First-principles data

| crystal | space group | case | functional | remark | change in the rigid work of separation per Mg atom (from the pure crystal's) [eV] | peak traction (in rigid separation, estimated at r2SCAN's peak opening) [GPa] | relative change in the peak traction (from the pure crystal's, estimated at r2SCAN's peak opening) [%] |
|---|---|---|---|---|---|---|---|
| Al | Fm-3m | cleavage through a sheet of Mg on Al sites in the (111) plane, 3.63 Mg per nm² or 1 per 4 primitive cells of the plane, neutral cell, cut between atomic planes 2.30 Å apart | RPBE on rescaled r2SCAN geometries | not checked against measurements | -0.21 | 9.97 | -7.8 |
| hexagonal AlN (aluminium nitride) | P6$_3$mc | brittle cleavage along a (10-10) sheet of Mg solutes occupying Al lattice sites, hexagonal wurtzite, magnesium sheet concentration 1.62 atoms per nm² or 1 for every 4 primitive 2D cells, uncharged cell, split between atomic planes spaced 1.79 Å, each surface exposing both Al and N | PBEsol on rescaled r2SCAN geometries | not checked against measurements | -1.56 | 39.4 | -6.5 |